DFT results

When a Zn atom (bonded to 5 O; 2.69 Å from the defect) at interstitial H (charge +1; as a hydroxyl; nearest metals Ga at 2.4 Å, Zn at 2.5 Å, Zn at 2.7 Å, Zn at 2.8 Å and Ga at 3.0 Å) in a-InGaZnO4 is calculated with LAK on r2SCAN geometries (remark: such values missed their lab check; a learned potential made the glass), the ⁶⁷Zn NQCC (C_Q) is -17.3 MHz.